Al2O3 on arsenic-terminated (001) In0.5Ga0.5As, As atom (bonded to 1 Ga at 2.48 Å, 1 As at 2.48 Å and 1 In at 2.63 Å; 1.4 Å from the defect's centre; 1.0 Å into the In0.5Ga0.5As from the interface) at an As dangling bond (backed by one As, one Ga and one In) with added F (charge -2; at the interface) in a stack by r2SCAN ΔSCF on HSE06 geometries (remark: atoms' shifts narrowly missed their lab check; one small model of the interface; the alloy is an ordered stand-in; the passivant doesn't stay bonded at the defect; the defect has rebonded away from its first site) => core-level As 3d binding-energy shift (relative to the mean line inside the In0.5Ga0.5As without the defect) -0.47 eV